Q: What does DFT-r2SCAN give for Li2MgF4 in P4122, No. 91?
A: The formation energy per atom is -3.44 eV/atom.

Task: estimate the HSEsol result for SrAl2S4 in I-4, No. 82.
Answer: computed minimum direct band gap 4.95 eV, ρ_calc 2.71 g/cc and decomposition energy ΔE_d (compound minus competing phases) 64 meV atom⁻¹

Q: What does DFT-r2SCAN give for CuTaS2 in P63mc?
A: The G-modulus is 67 GPa and the E is 172 GPa.

Q: What does DFT-r2SCAN give for BaPd(IO3)4 in P1, No. 1?
A: The ρ_calc is 5.15 g/cc, the decomposition energy ΔE_d (compound minus competing phases) is -6 meV atom⁻¹ and the cohesive energy is 3.24 eV/atom.